rock salt yttrium arsenide(001), 14.6 Å thick; PET-OMAD-S (machine-learned potential); surface energy 0.8 J/m²
Ta2HfGe2Si4, film with its surfaces parallel to the (001) planes, ca. 13 Å thick, in the ordered crystal's own setting; DFT-LDA; calculated band gap 0.0 eV
GaAl2As3 [Cm], neutral As vacancy (site 1 of 6), 36-atom cell; r²SCAN; mean outward shift of the defect site's first shell of neighbours -0.219 Å; largest shift of a host atom 0.375 Å
TiMoN2 [P-6m2], (11-20) surface, 7.0 Å film; RPBE; calculated band gap 0.0 eV
Ba2OS(11-20) [R-3m], 6.2 Å thick; optB86b-vdW; ionization energy 3.7 eV
ordered W0.75Mo0.25Si2 [P2/m]; GGA-PBEsol; lattice constant a 4.518 Å; lattice constant b 4.530 Å; lattice constant c 7.834 Å
HfSiC2 [R3m], (11-20) surface, 9.8 Å film; DFT-LDA; electron affinity 3.3 eV
ordered Sn0.5Ge0.5Se [Cm]; GGA-PBE; volume 26 Å³ per atom